Simulation summary

ωB97M-V//ωB97X-D3(BJ) gives the gas-phase dissociative ionization e⁻ + GaMe2(NEt2) → GaMe2⁺ + NEt2 + 2 e⁻ (remark: not checked against measurements) a thermochemical threshold energy at 0 K of 9.25 eV. transition-state theory on r2SCAN+rVV10 predicts that the reaction O-H* + HfCl4 → O-HfCl3* + HCl at a full inhibitor layer of butanethiol (bound by BuSH + OH* → C4H9S* + H2O; 3.1 per nm²), less one molecule per cell, on amorphous Ta₂O₅ with 4.7 OH per 100 Å² of surface (10 Pa gas pressure, 1.27 nm² cell) (remark: not checked against measurements; an unconfirmed saddle; one patch of a glass that a learned potential made; the slab has a lower form; with estimated vibrations) has a Arrhenius activation energy of the reaction from the adsorbed state (250 °C) of 0.78 eV, a log10 of the prefactor of the reaction from the adsorbed state in s⁻¹ (250 °C) of 13.1, a log10 of the rate constant of the reaction from the adsorbed state in s⁻¹ (250 °C) of 5.6, a log10 of the reverse rate constant in s⁻¹ (250 °C) of 12.6 and a log10 of the reaction probability per collision (250 °C) of 0.0. r2SCAN+rVV10 predicts that the band of the O-H stretch of hydrogen-bonded OH bonded to Si (the highest in wavenumber of 3 such; one mode per cell) at the reacting site after the step O-H* + Hf(NEtMe)4 → O-Hf(NEtMe)3* + HNEtMe on SiO₂ (amorphous, surface OH: 4.1 nm⁻²) (slab model with a cell area of 1.5 nm²) (remark: such values missed their lab check in r2SCAN+rVV10; one small patch, and a learned potential made the glass; the product may have lower forms) has a harmonic wavenumber of 3440 cm-1 and a harmonic wavenumber with D in place of H of 2505 cm-1. rev-vdW-DF2//r2SCAN+rVV10 gives the reaction O-H* + HfCl4 → O-HfCl3* + HCl at a full inhibitor layer of butylphosphonic acid (bound by BuPO3H2 + OH* → PC4H10O3* + H2O; 5.4 per nm²) on amorphous Al₂O₃ with 7.2 OH per 100 Å² of surface (1.11 nm² periodic slab model) (remark: not checked against measurements; from a constrained structure, not a true saddle; one patch of a glass that a learned potential made; the reference layer relaxed to a lower form; the slab has a lower form) a transition-state energy (relative to the separated reactants) of 6.41 eV, an activation barrier (from the adsorbed state) of 6.76 eV and a shift of the transition-state energy by the inhibitor (inhibited less uninhibited surface, each at its best site) of 7.73 eV. rev-vdW-DF2 predicts that F atom transfer from adsorbed Al(CH₃)₂ClF to the Al-terminated Al₃Ta(110) surface, leaving Al(CH₃)₂Cl* (remark: the barrier may be too low, as DFT didn't follow the whole path) has a Al-F distance in the transition state (breaking bond) of 2.78 Å, a magnitude of the transition state's imaginary frequency (rigid slab) of 64 cm-1, a net Bader charge on the adsorbate in the transition state of -1.18 e and a zero-point correction to the forward barrier of -0.02 eV. LAK on r2SCAN geometries gives an O atom (bonded to 1 In and 2 Ga at 1.83 to 2.26 Å) in amorphous multicomponent oxide with In, Ga and Zn cations in a mole ratio of 1:1:2 (quenched structure 2, no defects) (remark: such values missed their lab check; a learned potential made the glass) a quadrupole coupling C_Q of ¹⁷O of 5.23 MHz. r2SCAN predicts that a Ga atom (bonded to 4 O; 3.12 Å from the defect) at an O vacancy holding two H (charge 0; as two H on metals; the missing O was bonded to 2 In and 2 Zn; nearest metals Zn at 1.8 Å, Zn at 2.0 Å, In at 2.2 Å, Ga at 3.4 Å and Ga at 3.5 Å) in InGaZnO₄ (amorphous, quench rate = 270 K/ps) (remark: not checked against measurements; a learned potential made the glass; includes a lasting rearrangement of the glass; with the core hole its sign may differ) has an initial-state Ga 1s binding-energy shift (relative to its element's mean in the defect-free film) of 0.32 eV and an initial-state Ga 1s binding-energy shift (relative to the same atom without the defect) of 0.05 eV. r2SCAN+rVV10 on rescaled r2SCAN geometries predicts that a neutral tantalum vacancy (VTa) in TaB₂ [P6/mmm] (with pure tantalum as the reservoir for the removed atom) (remark: not checked against measurements; the real crystal is probably full of vacancies, unlike this ideal one) has a defect formation energy of 0.21 eV. PBEsol gives antipolar orthorhombic Pbca Hf₀.₅Zr₀.₅O₂ with an ytterbium cation fraction of 12.5% and a compensating oxygen-vacancy concentration of 3.12% of O sites (unstressed, disorder represented by a single Hf₁₄Zr₁₄Yb₄O₆₂ quasirandom cell) (remark: not checked against measurements) an energy relative to the polar Pca21 phase of -1.0 meV per formula unit. B2GP-PLYP-D3(BJ)//ωB97X-D3(BJ) gives TeF₂ → TeF + F (gas phase) (remark: not checked against measurements) a bond dissociation energy at 0 K of 3.58 eV. r2SCAN+SOC predicts that KSn₂ [P6₃/mmc] (cell and coordinates from the r²SCAN meta-GGA) has a product ρλ of resistivity and mean free path (constant mean free path, along a) of 16.6 ×10⁻¹⁶ Ω m², a product ρλ of resistivity and mean free path (constant mean free path, along c) of 19.2 ×10⁻¹⁶ Ω m² and a product ρλ of resistivity and mean free path (constant mean free path, from the conductivity's mean over directions) of 17.4 ×10⁻¹⁶ Ω m². DD-RSH-CAM gives Al on Ta's site in Ta3N5 [Cmcm] (on the 8f site with 6 N neighbours at a mean 2.09 Å) a transition level above valence band (+2/-2) of 1.23 eV and a transition level below conduction band (+2/-2) of 1.07 eV. PBEsol on r2SCAN+rVV10 geometries gives a Pca2_1 Hf₀.₅Zr₀.₅O₂ (001) slab in vacuum (6 cation layers) (polar axis along c, alternating Hf and Zr planes, 1 NH₂⁻ adsorbed on the positive surface and 1 H⁺ on the negative surface per 26 Å² cell) (remark: not checked against measurements; sensitive to the arrangement of H) a vacuum level at the polarization's positive face minus that at its negative face of -1.20 eV. r2SCAN gives N solute atom at an Te lattice site, coherent TB on (111), in ZnTe [F4̄3m] (rotation-type twin, total supercell charge -1) (remark: not checked against measurements) a segregation energy (on the site nearest the fault plane, negative if bound, from the side of the polar fault on which the guest's energy is lower) of 0.039 eV and a segregation energy (on the lowest site near the fault, negative if bound, from the side of the polar fault on which the guest's energy is lower) of 0.006 eV. PBEsol + Landauer transport predicts that the fcc Ir(111)/N (12.1 atoms/nm²)/fcc Ir(111) interface (aligned leads with parallel close-packed rows, layers given bottom to top) (remark: the same calculation in r2SCAN missed its lab check on sharp joins of pure metals; an idealized interface) has a specific resistance of 0.956 fΩ m², a mean electron reflection probability of 64.4 % and a Landauer conductance per area of 0.6742 ×10¹⁵ S/m². r2SCAN ΔSCF on r2SCAN+rVV10 geometries predicts that a surface Ti atom (bonded to 4 O, and to 2 F of the adsorbate; 1.6 Å below the adsorbate-free surface's top heavy atom; one of 2 alike) beside reacted MoF6 (split into F5MoO (with O from the slab, on Ti) and F (on Ti)) on hydroxylated anatase TiO2(001), with 4.7 terminal OH per nm² (coverage 0.78 per nm²) (remark: its lab check passed, but had no case like this; the real surface's full reconstruction is left out; other products may be lower; less sure for a transition metal in a compound) has a core-level Ti 2p3/2 binding-energy shift (relative to the substrate's own line) of 0.23 eV, an initial-state part of the Ti 2p3/2 shift (relative to the substrate's own line) of -0.05 eV and a final-state (screening) part of the Ti 2p3/2 shift (relative to the substrate's own line) of 0.28 eV. r2SCAN ΔSCF on HSE06 geometries predicts that an O atom (bonded to 2 Al at 1.74 to 1.79 Å with an angle of 114°; 3.1 Å into the amorphous Al2O3 from the interface at the Si face (0001) of 4H-SiC) in a stack of 4H-SiC(0001)/Al₂O₃ interface structure (remark: atoms' shifts narrowly missed their lab check; one small model of the interface) has a core-level O 1s binding-energy shift (relative to the mean line inside the amorphous Al2O3) of -1.36 eV. transition-state theory on r2SCAN+rVV10 gives the reaction Hf-N + H2O → Hf-OH + H-N of one molecule with one Hf-N bond in Hf₂Si₂O₅N₂ glass (at one 2.08 Å bond picked for a low transition state and for a low product, with the attacked Hf bonded to 3 N and 2 O, and the leaving N to 1 Si and 2 Hf at angles of 97° and 117° to the bond) (remark: not checked against measurements; a learned potential made the glass; other bonds change too; may be several orders of magnitude too high; the search is unsure in glasses with a metal; includes the molecule's move from another atom, where it may react more easily; the attacked bond doesn't fully break; no tunnelling or back reaction) a log10 of the rate constant in s⁻¹ (once the molecule is beside the bond, 25 °C) of 12.2. r2SCAN+rVV10//rev-vdW-DF2 predicts that the dissociation of adsorbed RuI₃ into adsorbed RuI₂ and I on Ru(0001) (remark: the same calculation in rev-vdW-DF2 missed its lab check) has an activation barrier from the adsorbed reactant of 0.14 eV. ωB97X-D3(BJ) gives the MoCl₄ + SiH(CH₃)₃ → MoHCl₃ + SiCl(CH₃)₃ TS (ligand exchange, gas phase) (along the triplet reaction path) a Si-Cl distance (forming bond) of 2.38 Å and a Si-Cl Mayer bond order (forming bond) of 0.54. transition-state theory on r2SCAN+rVV10 (no better than guessing on published processes) gives the initial uptake of MoCl5 after the inhibitor aniline (100 Pa; a layer with a one-molecule gap in each cell wherever it stays) on bare W(110) versus amorphous Si₃N₄ with 4.3 NH₂ and 4.3 NH per nm² (at 10 Pa precursor) (remark: this method missed its lab check on sticking probabilities; first steps on ideal surfaces, not a film's selectivity; one patch of a glass that a learned potential made; the slab has a lower form; this approach missed its lab check on selectivity; uptake on Si3N4 may be too high; uptake on W(110) may be too high) a log10 of the uptake rate on W(110) over that on Si3N4 (250 °C) of 0.0, a log10 of the uptake rate on W(110) over that on Si3N4 (400 °C) of 0.1 and a log10 of the uptake rate on W(110) over that on Si3N4 (550 °C) of 0.5. scalar-relativistic CCSD(T) predicts that a free pair of neutral potassium and cadmium atoms (lowest state found, E(AB) − E(A) − E(B)) (remark: not checked against measurements) has an interaction energy (2.2 Å apart) of 2.969 eV, an interaction energy (2.4 Å apart) of 1.725 eV, an interaction energy (2.6 Å apart) of 0.976 eV, an interaction energy (2.8 Å apart) of 0.524 eV, an interaction energy (3 Å apart) of 0.256 eV and an interaction energy (3.25 Å apart) of 0.077 eV. PBE0-D3(BJ) predicts that the gas-phase reaction AlCl2(hmds) → AlCl2 + hmds (hmds: bis(trimethylsilyl)amido) (remark: not checked against measurements) has a bond dissociation enthalpy at 298 K of 454.8 kJ/mol and a reaction entropy at 298 K and 1 bar of 203 J/(mol K). ωB97M(2)//PBE0-D3(BJ) gives the gas-phase reaction Ag(acnac) → Ag + acnac (acnac: 4-methylamino-3-penten-2-onato) (remark: not checked against measurements) a bond dissociation enthalpy at 298 K of 228.2 kJ/mol.